NaCl (Fm-3m) (tensile loading in the [100] direction, uniaxial stress state) was studied in r2SCAN (remark: past the first instability in r2SCAN), where its length of the most stretched Na–Cl bond at 14.4% tensile strain equals 3.201 Å, its length of the most stretched Na–Cl bond at 15% tensile strain equals 3.218 Å, its length of the most stretched Na–Cl bond at 15.6% tensile strain equals 3.236 Å, its length of the most stretched Na–Cl bond at 16.2% tensile strain equals 3.253 Å, its length of the most stretched Na–Cl bond at 17.5% tensile strain equals 3.288 Å and its length of the most stretched Na–Cl bond at 20% tensile strain equals 3.358 Å.